With PBEsol, we obtain for randomly distributed Ga_Si substitutional defects in cubic CoSi2 in Fm-3m, No. 225 (2.9 per 100 lattice sites, or 4% of the Si sites) a root-mean-square displacement of the atoms from their lattice sites of 0.03 Å and a largest principal strain against the perfect crystal at equal volume (in any cell, uncertain by up to 2 points) of 0.3 %.
Calculations on the etch step (*Ge)3Ge(OH) + H2O(g) + H2O(g) → (*Ge)2Ge(OH)2 + *GeH + H2O(g) (H2O breaking the Ge-Ge back bond, with a second H2O as the proton's relay) on slab of Ge(111) whose top-layer atoms are each capped with one H (1.25 nm² cell) with r²SCAN+rVV10 (remark: its k-points omit Γ, so the gap may be too wide) yield a highest occupied level of the slab (before the step, relative to vacuum) of -4.75 eV, a lowest unoccupied level of the slab (before the step, relative to vacuum) of -3.27 eV and a highest occupied level of the slab (after the step, with any gaseous product gone, relative to vacuum) of -4.85 eV.
Calculations on the reaction H2S(g) → SH* + H* (dissociative adsorption; SH goes to the Ga atom and H to the P atom) at two bonded surface atoms (bare Ga and bare P) on clean GaP(110) surface (1.25 nm² cell) with r²SCAN+rVV10 (remark: its k-points omit Γ, so the gap may be too wide) yield a highest occupied level of the slab (before the step, relative to vacuum) of -5.79 eV and a lowest unoccupied level of the slab (before the step, relative to vacuum) of -3.92 eV.
With r²SCAN+rVV10, we obtain for the ligand transfer Cl* + Htfac → tfac* + HCl (tfac = trifluoroacetylacetonate), which hands tfac to a top Hf atom (originally bonded to 4 O and 3 Cl) on chlorinated monoclinic HfO2(-111) surface at a Cl coverage of 9.2 nm⁻² (1.31 nm² cell) (remark: this method missed its lab check on barriers; a higher saddle may lie on the way; a lower path may exist; includes the strain of a crowded layer) an activation barrier (from the adsorbed state) of 1.43 eV, a transition-state energy (relative to the separated reactants) of 0.88 eV and an overall barrier (largest rise from any state to a later one, desorption included) of 1.43 eV.
With LAK on r²SCAN geometries, we obtain for an H atom (neighbours Ga at 1.59 Å (which has 3 O), Zn at 1.92 Å (3 O); nearest O at 2.46 and 2.69 Å) at an O vacancy holding one H (charge +1; as H on metal; the missing O was bonded to 2 Ga and 1 Zn; nearest metals Ga at 1.9 Å, Zn at 2.0 Å, Ga at 2.5 Å, Ga at 2.5 Å and Zn at 3.5 Å) in amorphous GaZnO_x (Ga/Zn = 2/1) (remark: such values missed their lab check, which had only other elements; a learned potential made the glass; includes a lasting rearrangement of the glass) a quadrupole coupling C_Q of ²H of 0.074 MHz and a field-gradient asymmetry η of 0.21.
With r²SCAN+rVV10, we obtain for (001)-oriented polar orthorhombic Hf0.5Zr0.5O2 (space group Pca2_1) between short-circuited oxygen-terminated RuO2(100) electrodes (8 cation planes thick, ordered alloy, rutile RuO2 strained to fit the film, abrupt single-domain model, polarization counted from cubic fluorite, with 1/2 N added for each outermost cation at its top interface, polarized toward the top interface, at the interface that the polarization points toward) (remark: not checked against measurements; the film reconstructed here) a greatest height of the film's O beyond its outermost cations of 1.26 Å.
With ωB97M-V//ωB97X-D3(BJ), we obtain for RhCl3 + HF → RhHCl3F (gas phase, oxidative addition) a Eckart tunneling factor at the highest transition state (100 °C, triplet path) of 1.6, a Eckart tunneling factor at the highest transition state (200 °C, triplet path) of 1.4, a Eckart tunneling factor at the highest transition state (300 °C, triplet path) of 1.2 and a Eckart tunneling factor at the highest transition state (400 °C, triplet path) of 1.2.
With HISS, we obtain for Zn_Hf defect near the interface between amorphous HfO2 and the amorphous InGaZnO4 beneath it (2.6 Å into the amorphous HfO2 from interface 2, at a site bonded to 6 O, Fermi level at the VBM of amorphous InGaZnO4, against hcp Zn and hcp Hf) (remark: one site in one model; includes a wider rearrangement of the stack; not converged with the cell's size; a hybrid's energy for a metal is a doubtful reference; not checked against measurements) a formation energy (charge +2) of 6.11 eV and a formation energy (charge +1) of 7.03 eV.
Calculations on the complex formed by N at the As position and Si at the Ga position (N(As)–Si(Ga)) in zinc-blende GaAs in F-43m, No. 216 (charge 0, spin 1/2, about Cs symmetry, nucleus: Ga with 4 As at 2.45 to 2.48 Å, 6.7 Å from the atom with the most spin, mean of 2 alike) with HSE06 (remark: this charge is never the stable one; probably depends on the cell's size; rough, as it's sensitive to the k-mesh; the isotropic part lacks core polarization) yield an isotropic ⁶⁹Ga hyperfine coupling a of 104 MHz and an axial ⁶⁹Ga hyperfine coupling b (A∥ = a + 2b) of 1.80 MHz.
With LAK ΔSCF on r²SCAN geometries, we obtain for an O atom (bonded to 3 Hf at 2.06 to 2.17 Å; 2.7 Å from the defect's centre; 4.7 Å into the monoclinic HfO2(010) from the electrode's outer plane) at Ti on Hf's site (2.9 Å into the monoclinic HfO2(010) from the electrode's outer plane) in a stack of TiN(001)/monoclinic HfO2(010)/TiN(001) capacitor with excess oxygen (7.5 atoms/nm²) (remark: atoms' shifts narrowly missed their lab check; one small model of the interface) a core-level O 1s binding-energy shift (relative to the same atom without the defect) of -0.26 eV.
With r²SCAN ΔSCF on r²SCAN+rVV10 geometries, we obtain for a surface Al atom (bonded to 4 O, and to N of the adsorbate; 1.6 Å below the adsorbate-free surface's top heavy atom) beside intact adsorbed aniline on α-Al2O3(0001) after hydroxylation, with 5.1 OH/nm² in terminal and 5.1 OH/nm² in bridging positions (coverage 0.73 per nm²) (remark: its calibration, in a metal, may not carry over; at best metastable, as a reacted form is lower; a bond of the surface opens) a core-level Al 2p3/2 binding energy (from the vacuum level of the adsorbate-free surface, calibrated to one measured line) of 80.34 eV.
Calculations on a gallium–antimony divacancy (Va(Ga)–Va(Sb)) in GaSb-I (in its lowest form at each charge) with DD-r²SCAN (remark: not checked against measurements) yield a transition level above valence band (0/-2) of 0.32 eV, a pressure coefficient of the transition level's height above the valence band (0/-2) of -111 meV/GPa and a pressure coefficient of the transition level's depth below the conduction band (0/-2) of 256 meV/GPa.